DFT results

Crystal	Symmetry	System	Theory	Result
BaSrHfFePN2H	Pmmn	-	r²SCAN	volume 17.4 A^3/atom
Cs3TlSc2Te6(010) slab	C2/c	-	r²SCAN	surface energy γ 0.08 J m⁻²
GeIr2O6	P2_1/c	-	r²SCAN	crystal density 10.00 g/cm³; energy above the lowest-energy combination of other phases 16 meV per atom; cohesive energy (E_coh) 5.13 eV/atom; DOS at EF 0.30 per eV per atom
In2GeTe(211) slab	I-42d	-	r²SCAN+rVV10	surface energy γ 0.61 J m⁻²
Pt3CuGe4	Pm	-	r²SCAN+rVV10	bulk elastic modulus 145 GPa
Li3Mn8O16	Pm	-	r²SCAN+U	largest local moment 3.86 μ_B; magnetisation μ0M 0.96 T; energy gain of the FM state over the most stable alternative spin configuration -4 meV per magnetic atom
ordered Sn0.5Ge0.5Te	R-3m	-	r²SCAN+rVV10	E_f -0.13 eV/atom
NbSnSb	Fmmm	-	r²SCAN	crystal density 8.34 g/cm³; energy above the lowest-energy combination of other phases 36 meV per atom; cohesive energy (E_coh) 4.28 eV/atom; DOS at EF 0.31 per eV per atom
Sr4Ca4Ti3Ge5O24	I41/a	-	r²SCAN	volume 13.1 A^3/atom
RbMgScF6	Imma	no spin	r²SCAN+rVV10	crystal density 3.13 g/cm³; cohesive energy (E_coh) 5.23 eV/atom
In2WN2	P-6m2	-	r²SCAN	crystal density 9.54 g/cm³; cohesive energy (E_coh) 4.75 eV/atom; DOS at EF 0.25 per eV per atom
Bi3NbO3	P21	no spin	r²SCAN+rVV10	crystal density 8.37 g/cm³; cohesive energy (E_coh) 4.82 eV/atom; DOS at EF 0.195 per eV per atom